formula, symmetry, functional, remark, top zone-centre optical mode [1/cm]
Ge2SSe, Pmmn, PBEsol, without LO-TO splitting, 209